Calculated properties

Ti3SiC4 (P-43m, No. 215) | DFT-LDA (remark: doubtful: it includes the strain energy of another functional's geometry) | energy of mixing from SiC and TiC in the F-43m structure: 135.7 meV/atom